Computed values

LAK run on rock salt RbI [Fm3̄m, cubic] finished: calculated smallest valence-to-conduction band separation at the same k-point = 4.30 eV; vs lab value: band gap 6.1 eV (rocksalt)